Simulation summary

According to r²SCAN+D3(BJ), a slab cut parallel to the (001) plane of copper (Cu) (ca. 7 Å thick, outermost copper exchanged for tin) has a WF of 3.81 eV.
At the DFT-LDA level, an isolated sheet of Nb1 S3 Se3 W2 (#8) (2L) shows a WF of 5.77 eV.